Crystal; Space group; Functional; E_f [eV per atom]
NiZnAl4; I4_1/amd; r²SCAN; -0.3